r²SCAN+rVV10//rev-vdW-DF2 run on the reaction Al(N(CH3)2)(acac)* → Al(acac)* + N(CH3)2* on Al/Rh-terminated RhAl(110), acac: acetylacetonate (remark: the same calculation in rev-vdW-DF2 missed its lab check) finished: forward barrier Ea,fwd, referenced to the adsorbed reactant = 1.16 eV
rev-vdW-DF2 run on hydrogen-terminated silicon (100)-(2×1) with one hydrogen atom at each end of every dimer, band of the symmetric Si-C stretch of CH3 bonded to Si (one mode per cell) at the reacting site after the step Si-H* + SiMe3(NMe2) → Si-SiMe3* + HNMe2, simulation cell of 1.2 nm² (remark: not checked against measurements; the product may have lower forms) finished: absolute IR intensity A per cell (E-field perpendicular to the surface) = 4.1 km/mol